Calculated properties

| Crystal | Symmetry | System | Method | Remark | Result |
|---|---|---|---|---|---|
| HfCl₄ adsorption complex on clean Ti(0001) | - | coverage 0.84 per nm², reacted: split into HfCl2 (on Ti) and 2 × Cl (on Ti), 2 Hf-Cl bonds opened | rev-vdW-DF2 | the same calculation in r2SCAN+rVV10 missed its lab check; the program warned about an electronic state; other products may be lower | reactive adsorption energy relative to the gas-phase molecule (negative = exothermic) -5.10 eV |
| amorphous Ga-Zn oxide (Ga:Zn = 1:2) | - | Ga atom (neighbours O at 1.87, 1.88, 2.08 and 2.09 Å; nearest metal Zn at 2.85 Å; 1.94 Å from the defect) with the most spin in its sphere at an O vacancy (charge +1; the missing O was bonded to 1 Ga and 3 Zn; nearest metals Ga at 1.9 Å, Zn at 2.2 Å, Zn at 2.3 Å, Zn at 2.5 Å and Zn at 3.5 Å) | HSE06 on r2SCAN geometries | a learned potential made the glass; it may ionize in a larger cell; this form is never the stable one in HSE06 | N_s↑ − N_s↓ in the atom's PAW sphere 0.138 electrons; α minus β p-electron population in the atom's PAW sphere 0.091 electrons; d contribution to the atomic spin moment inside the PAW sphere 0.004 electrons |
| reaction CH₃C(O)₂CHC(CH₂)O* + O* → CH₃C(O)₂CHC(CH)O* + OH* on the Mo(110) surface | - | - | r2SCAN+rVV10//rev-vdW-DF2 | not checked against measurements | energy of reaction with all species adsorbed separately 0.96 eV |
| gaseous ZrCl3I | - | name: trichloroiodozirconium | binary-encounter-Bethe (BEB) theory on Hartree-Fock orbitals with an ωB97M-V threshold | not checked against measurements; Hartree-Fock's electronic state may differ from DFT's | electron-impact total ionization cross section (TICS) at 12 eV 0.724 Å²; electron-impact total ionization cross section (TICS) at 15 eV 2.78 Å²; electron-impact total ionization cross section (TICS) at 20 eV 7.43 Å²; electron-impact total ionization cross section (TICS) at 30 eV 12.9 Å²; electron-impact total ionization cross section (TICS) at 50 eV 16.9 Å²; electron-impact total ionization cross section (TICS) at 70 eV 17.4 Å² |
| gas-phase ion-pair formation e⁻ + SiH3(iBu) → SiH3⁻ + iBu⁺ (rearranged) + e⁻ | - | - | ωB97M-V//ωB97X-D3(BJ) | not checked against measurements | thermochemical threshold E_th(0 K) 8.57 eV |
| dissociative (e,2e) reaction of gas-phase SiF₃(OSiH₃) leading to neutral SiF₃ and structurally rearranged SiH₃O⁺ | - | - | ωB97M-V//ωB97X-D3(BJ) | not checked against measurements | thermochemical threshold E_th(0 K) 12.32 eV |
| Lu₅Ni₂In₄ | Pbam, orthorhombic | r2SCAN structure, axes c < a < b | PBEsol + Boltzmann transport with a constant mean free path | the same calculation in r2SCAN missed its lab check; so anisotropic that a polycrystal's value can lie far from the mean | weak-field ordinary Hall coefficient at 295 K with the magnetic field along the a axis -4.79 ×10⁻¹⁰ m³/C; low-field Hall coefficient R_0 for H ∥ b at T = 295 K 0.923 ×10⁻¹⁰ m³/C; low-field ordinary R_H (295 K, H ∥ c) -2.48 ×10⁻¹⁰ m³/C; direction-averaged initial slope dρ_H/dB of the ordinary Hall resistivity at 295 K (negative if electron-like) -2.12 ×10⁻¹⁰ m³/C |
| bare W(110) | - | reaction Si(OH)(OtBu)3 → C12H27O4Si* + H* (by C-H scission; Si(OH)(OtBu)3 = tris(tert-butoxy)(hydroxy)silane), 1.13 nm² cell, gas at 10 Pa | transition-state theory on r2SCAN+rVV10 | this method missed its lab check on sticking probabilities; assumes that the H is carried off; crowded by its periodic images; the adsorbed molecule has a nearly broken bond; with estimated vibrations | log10 of the site-normalised net rate (s⁻¹) at 150 °C, parallel reactions not considered 4.2; log10 of the site-normalised net rate (s⁻¹) at 250 °C, parallel reactions not considered 4.2; log10 of the site-normalised net rate (s⁻¹) at 350 °C, parallel reactions not considered 4.1; log10 of the site-normalised net rate (s⁻¹) at 450 °C, parallel reactions not considered 4.1 |
| the reaction SiCl3N(CH3)2* → SiCl2N(CH3)2* + Cl* on Si-terminated CoSi2(111) | - | - | harmonic transition-state theory on optB88-vdW//rev-vdW-DF2 | the same calculation in rev-vdW-DF2 missed its lab check on barriers | log10 k_f(200 °C) in s⁻¹ 1.5; log10 k_f(300 °C) in s⁻¹ 3.3; log10 k_f(400 °C) in s⁻¹ 4.5; log10 of the backward rate constant in site⁻¹ s⁻¹ at 300 °C and unit coverages -3.2; common logarithm of the reaction probability per molecule striking the surface from the gas at 300 °C -8.0 |
| gaseous ScCp | - | name: (cyclopentadienyl)scandium | binary-encounter-Bethe (BEB) theory on Hartree-Fock orbitals with an ωB97M-V threshold | not checked against measurements; Hartree-Fock's electronic state may differ from DFT's | electron-impact total ionization cross section (TICS) at 8 eV 1.60 Å²; electron-impact total ionization cross section (TICS) at 10 eV 2.91 Å²; electron-impact total ionization cross section (TICS) at 12 eV 4.32 Å²; electron-impact total ionization cross section (TICS) at 15 eV 5.99 Å²; electron-impact total ionization cross section (TICS) at 20 eV 8.85 Å²; electron-impact total ionization cross section (TICS) at 30 eV 12.6 Å² |
| the gas-phase ion-pair formation e⁻ + SiF(OH) → SiF⁺ + OH⁻ + e⁻ | - | - | B2GP-PLYP-D3(BJ)//ωB97X-D3(BJ) | not checked against measurements | thermochemical threshold E_th(0 K) 11.05 eV |
| the gas-phase reaction Cu(NMe2) → Cu + NMe2 | - | - | PBE0-D3(BJ) | - | d(Cu-N) to the leaving ligand in the reactant 1.811 Å; sum of Wiberg-Mayer bond orders to the leaving ligand 0.78; compliance-based force constant of the bond that breaks 249 N/m; atoms-in-molecules (AIM) charge on the leaving ligand in the reactant -0.42 e; electronic dissociation energy with fragments kept at their geometries in the reactant 176 kJ mol⁻¹ |